First-principles data

Z-phase CrTaN (#129) / DFT-HSE06 / C33: 539.6 GPa / C44: 154.1 GPa / Poisson's ratio ν_H in the Hill approximation: 0.243 / v_L (polycrystal): 6.958 km/s / isotropic aggregate V_S: 4.055 km/s / Debye temperature from elastic constants: 604.1 K
AlInO₃ (#155) / DFT-PBEsol / C33: 294.8 GPa / C44: 82.25 GPa / Poisson's ratio ν_H in the Hill approximation: 0.306 / v_L (polycrystal): 7.330 km/s / isotropic aggregate V_S: 3.876 km/s / Debye temperature from elastic constants: 587.7 K
AlAgSiO₄ (#82) / DFT-PBEsol / C33: 103.4 GPa / C44: 38.90 GPa / Poisson's ratio ν_H in the Hill approximation: 0.322 / v_L (polycrystal): 5.513 km/s / isotropic aggregate V_S: 2.826 km/s / Debye temperature from elastic constants: 397.9 K
strontium disilicide (#164) / DFT-r2SCAN / C33: 76.13 GPa / C44: 47.06 GPa / highest Γ-point phonon frequency of the simulation cell: 418.5 cm⁻¹ / Poisson's ratio ν_H in the Hill approximation: 0.234 / v_L (polycrystal): 5.759 km/s / isotropic aggregate V_S: 3.395 km/s